Calculations on the mercury lead chloride HgPbCl₆ (No. 148) with optB88-vdW yield a Hill-averaged shear modulus GH of 9.44 GPa, an isotropic Young's modulus in the Voigt–Reuss–Hill (VRH) scheme of 25.52 GPa, an elastic constant C11 of 40.86 GPa, an elastic constant C12 of 22.87 GPa and an elastic constant C13 of 21.86 GPa.
With MACE-MPA-0 (machine-learned potential), we obtain for AlGaBSbP₂ (No. 5) a Hill-averaged shear modulus GH of 31.17 GPa, an isotropic Young's modulus in the Voigt–Reuss–Hill (VRH) scheme of 82.12 GPa, a maximum zone-centre vibrational frequency of the computational cell of 469.3 cm⁻¹, a ΔE_mix vs. Imm2 GaAlBP₃ and Imm2 GaAlBSb₃ of 59.03 meV/atom, a Poisson's ratio (Hill) of 0.317 and an empirically estimated Vickers hardness of 4.707 GPa.
Calculations on the sodium magnesium titanium telluride Na₂MgTiTe₄ (No. 10) with PET-OMAD-S (machine-learned potential) yield a Hill-averaged shear modulus GH of 16.46 GPa, an isotropic Young's modulus in the Voigt–Reuss–Hill (VRH) scheme of 42.30 GPa, a Poisson's ratio (Hill) of 0.285, a vL (polycrystal) of 3.369 km/s, a polycrystalline transverse sound velocity of 1.847 km/s and a Debye temperature from elastic wave velocities of 204.2 K.
Calculations on Sn₃S₄Se₂ (No. 12) with PET-MAD-S 1.6+D3(BJ) (machine-learned potential) yield a Hill-averaged shear modulus GH of 19.98 GPa, an isotropic Young's modulus in the Voigt–Reuss–Hill (VRH) scheme of 50.83 GPa and a Poisson's ratio (Hill) of 0.272.
With GGA-PBEsol, we obtain for the mercury zirconium fluoride HgZrF₆ (No. 148) (remark: doubtful: the cell is unstable against strain in DFT) a Hill-averaged shear modulus GH of 7.25 GPa, an isotropic Young's modulus in the Voigt–Reuss–Hill (VRH) scheme of 15.05 GPa, an elastic constant C11 of 14.25 GPa, an elastic constant C12 of -5.61 GPa, an elastic constant C13 of 5.52 GPa and an elastic constant C33 of 20.30 GPa.
Calculations on Hf2NbBi (P4/mmm) with PET-OMat-S (machine-learned potential) yield a Hill-averaged shear modulus GH of 49.58 GPa, an isotropic Young's modulus in the Voigt–Reuss–Hill (VRH) scheme of 129.8 GPa, an elastic constant C11 of 177.7 GPa, an elastic constant C12 of 102.4 GPa, an elastic constant C13 of 73.41 GPa and an elastic constant C33 of 171.0 GPa.
Calculations on Lu₂IClBr₄ (No. 1) with rVV10 yield a Hill-averaged shear modulus GH of 6.39 GPa, an isotropic Young's modulus in the Voigt–Reuss–Hill (VRH) scheme of 16.57 GPa and a Poisson's ratio (Hill) of 0.297.
Calculations on ThCaRbCsSe₄ (No. 10) with GGA-PBEsol yield a Hill-averaged shear modulus GH of 19.48 GPa, an isotropic Young's modulus in the Voigt–Reuss–Hill (VRH) scheme of 49.26 GPa, a maximum zone-centre vibrational frequency of the computational cell of 197.0 cm⁻¹, a ΔE_mix vs. P2/m Rb₂CaThSe₄ and P2/m Cs₂CaThSe₄ of 0.417 meV/atom, a Poisson's ratio (Hill) of 0.264 and a vL (polycrystal) of 3.437 km/s.
Calculations on the zirconium tantalum silicide ZrTa₃Si₂ (No. 42) with PET-OMat-S (machine-learned potential) yield a Hill-averaged shear modulus GH of 106.1 GPa, an isotropic Young's modulus in the Voigt–Reuss–Hill (VRH) scheme of 266.5 GPa, a Poisson's ratio (Hill) of 0.256, a vL (polycrystal) of 5.352 km/s, a polycrystalline transverse sound velocity of 3.064 km/s and a Debye temperature from elastic wave velocities of 394.8 K.
With MACE-MPA-0 (machine-learned potential), we obtain for the potassium copper oxide KCu₃O₂ (No. 3) a Hill-averaged shear modulus GH of 12.30 GPa, an isotropic Young's modulus in the Voigt–Reuss–Hill (VRH) scheme of 34.02 GPa, a Poisson's ratio (Hill) of 0.383, a vL (polycrystal) of 3.845 km/s, a polycrystalline transverse sound velocity of 1.673 km/s and a Debye temperature from elastic wave velocities of 221.1 K.
With PET-MAD-S 1.6 (machine-learned potential), we obtain for the sodium lithium hafnium fluoride NaLiHfF₆ (No. 149) a Hill-averaged shear modulus GH of 29.96 GPa, an isotropic Young's modulus in the Voigt–Reuss–Hill (VRH) scheme of 76.15 GPa, an elastic constant C11 of 83.75 GPa, an elastic constant C12 of 33.06 GPa, an elastic constant C13 of 42.39 GPa and an elastic constant C33 of 100.5 GPa.
Calculations on intermetallic WPd₄ (No. 139) with HSE yield a Hill-averaged shear modulus GH of 80.68 GPa, an isotropic Young's modulus in the Voigt–Reuss–Hill (VRH) scheme of 213.7 GPa, an elastic constant C11 of 359.1 GPa, an elastic constant C12 of 101.4 GPa, an elastic constant C13 of 158.5 GPa and an elastic constant C33 of 269.8 GPa.